When Nb6Mo5Ti (Immm) is calculated with r2SCAN meta-GGA, the density is 8.942 g/cm³, the mean distance to the nearest neighbour is 2.777 Å, the lattice constant a is 4.556 Å, the lattice constant b is 6.464 Å, the lattice constant c is 13.69 Å and the mean distance from the Ti site to its 14 nearest neighbours is 2.987 Å.